DFT results

Within r²SCAN, a neutral Y vacancy defect (site 3 of 3) in MgSc4Y5 in P4/mmm, No. 123 (40-atom host supercell) is found to have a density of states within about 0.4 eV of the Fermi energy of 1.498 states/eV per atom.
Within BEEF-vdW, Ag3Al4Ba2Ga in P-4m2, No. 115 is found to have a density of states within about 0.4 eV of the Fermi energy of 0.588 states/eV per atom.
Within SevenNet-l3i5 (machine-learned potential), a K atom occupying a Sr lattice site (site 2 of 2) in O9ScSr3Ta2 in P-3m1, No. 164 (1/6 substitution) is found to have a substitution energy E_sub of 0.24 eV.
The (0 1 0) facet of ordered Ga0.5Al0.5As0.5Sb0.5 in Pmc21, No. 26 (film 14.4 angstroms in thickness) was studied in GGA-PBEsol, where its E_vac − E_VBM equals 4.65 eV.